First-principles data

Compound; Case; Functional; Remark; Result
AlN; yttrium substituting for aluminum next to zirconium substituting for aluminum (Y_{Al}–Zr_{Al}), charge -1, spin 1, about Cs symmetry, nucleus: N with 2 Al at 1.80 Å, 1 Zr at 2.10 Å and 1 Y at 2.25 Å, 2.1 Å from the atom with the most spin; r²SCAN on HSE06 geometries; "sensitive to the k-mesh; in a test radical the isotropic part was over 25% off the all-electron value"; "isotropic ¹⁴N hyperfine coupling a -0.02 MHz; axial ¹⁴N hyperfine coupling b (A∥ = a + 2b) -0.76 MHz"
GaN; mercury substituting for gallium (Hg_{Ga}), charge +1, spin 1, about Cs symmetry, nucleus: N with 3 Ga at 1.91 to 1.95 Å and 1 Hg at 2.12 Å, 3.57 Å from the atom with the most spin, mean of 2 alike; HSE06 hybrid DFT; -; "isotropic ¹⁴N hyperfine coupling a 1.87 MHz; axial ¹⁴N hyperfine coupling b (A∥ = a + 2b) 3.54 MHz; quadrupole coupling eQVzz/h of ¹⁴N 1.58 MHz; field-gradient asymmetry η 0.20; net spin on the atom (in its Voronoi cell) 0.163 electrons; net s spin on the atom (in its PAW sphere) 0.004 electrons"